{"formula": "H₂ZrTeO₆", "sg": "No. 148", "xc": "r²SCAN", "calculated density [g/cm³]": 5.742, "average distance from each atom to its closest neighbor [angstrom]": 1.561, "a [angstrom]": 4.653, "c [angstrom]": 14.66, "mean distance between the zirconium site and the 6 closest atoms [angstrom]": 2.113}
{"formula": "ZnSnPF", "sg": "No. 123", "xc": "PBEsol", "remark": "without LO-TO splitting", "ω_max(Γ) [1/cm]": 369}
{"formula": "V₂O₃", "sg": "No. 166", "experiment": "V2O3 (corundum, R-3c): density = 4.87 g/cm³ (given as specific gravity)", "xc": "PBEsol", "a [angstrom]": 6.019, "c [angstrom]": 8.666, "calculated density [g/cm³]": 2.746, "average distance from each atom to its closest neighbor [angstrom]": 1.761, "shortest V nearest-neighbour distance [angstrom]": 1.761, "distance from vanadium to the furthest atom in its first coordination sphere [angstrom]": 1.761}
{"formula": "InMgMn₆C₂", "sg": "No. 225", "case": "↑↓↑↓ spin stacking of (111) planes", "xc": "LDA", "density of states N(E) averaged over approximately E_F ± 0.2 eV [states/eV per atom]": 0.987, "spin polarization near E_F [%]": 2.89, "largest single-site spin moment (m_max) [μB]": 2.074}